Within r²SCAN, triclinic Cu1 F11 Na1 Zr2 (P-1) is found to have a magnetization M of 0.07 μ_B/atom.
trigonal Br8 Pu1 Tl6 (P-31m) was studied in r²SCAN+U, where its magnetization M equals 0.40 μ_B/atom.
Within r²SCAN, tetragonal Au1 Fe1 Zr2 (P4/mmm) is found to have a magnetization M of 0.00 μ_B/atom.
rhombohedral In2 Pd2 Ti3 (R-3m) was studied in r²SCAN, where its magnetization M equals 0.58 μ_B/atom.
triclinic C16H14N2NiO5 (P-1) was studied in r²SCAN+rVV10, where its magnetization M equals 0.00 μ_B/atom.
monoclinic H1 K1 Mn1 O10 P3 (C2/c) was studied in r²SCAN+U, where its magnetization M equals 0.00 μ_B/atom.
Within r²SCAN, Sc5Bi3N (P63/mcm) is found to have a magnetization M of 0.00 μ_B/atom.
Hf3Fe2Ga6 (Pmmn) was studied in r²SCAN, where its magnetization M equals 0.00 μ_B/atom.
Within r²SCAN, rhombohedral Ca6 Cr2 H1 N6 (R-3) is found to have a magnetization M of 0.00 μ_B/atom.
Zr2CoCuSn2 (P3m1) was studied in r²SCAN, where its magnetization M equals 0.00 μ_B/atom.
tetragonal Al2 V1 Zn1 (P4/mmm) was studied in r²SCAN, where its magnetization M equals 0.00 μ_B/atom.
Within r²SCAN, trigonal Bi1 F6 Mg1 (P-31c) is found to have a magnetization M of 0.00 μ_B/atom.
Within r²SCAN, orthorhombic Co2 Si2 Y3 (Pbcm) is found to have a magnetization M of 0.00 μ_B/atom.
tetragonal Fe2 Ni9 Ti1 (P4/mmm) was studied in r²SCAN, where its magnetization M equals 0.90 μ_B/atom.
tetragonal Au1 Fe1 Mn2 N1 (P4/mmm) was studied in r²SCAN, where its magnetization M equals 1.96 μ_B/atom.
Within r²SCAN, Ag3TcI2F6 (P-1) is found to have a magnetization M of 0.17 μ_B/atom.
Within r²SCAN, Rh2NiSb (Pmmn) is found to have a magnetization M of 0.23 μ_B/atom.
Within r²SCAN, monoclinic F7 K2 Th1 (C2/c) is found to have a magnetization M of 0.10 μ_B/atom.
rhombohedral Cr4 F12 Na3 (R-3) was studied in r²SCAN+U, where its magnetization M equals 0.79 μ_B/atom.
cubic Ni7 Pd1 (Fm-3m) was studied in r²SCAN, where its magnetization M equals 0.70 μ_B/atom.
Within r²SCAN, rhombohedral Cr8 Mn3 Ni1 S16 (R3m) is found to have a magnetization M of 0.96 μ_B/atom.
triclinic Ni8 Pt6 Zn1 (P-1) was studied in r²SCAN, where its magnetization M equals 0.54 μ_B/atom.
Within r²SCAN, rhombohedral Mn3 Sc3 Se8 (R-3m) is found to have a magnetization M of 0.00 μ_B/atom.
Within r²SCAN, hexagonal Co3 Pd1 (P63/mmc) is found to have a magnetization M of 1.50 μ_B/atom.